DFT results

PtTe5 (space group P2/m)
functional: r²SCAN
E_form: -0.2 eV per atom

Co2 Ir1 Ti1 (space group P4/mmm, tetragonal)
functional: GGA-PBEsol
E_form: -0.5 eV per atom

Ba2 Br6 Na1 Tl1 (space group R3, rhombohedral)
functional: GGA-PBEsol
E_form: -1.9 eV per atom

Al4 Ni3 Ru1 (space group P4/mmm, tetragonal)
functional: GGA-PBEsol
E_form: -0.7 eV per atom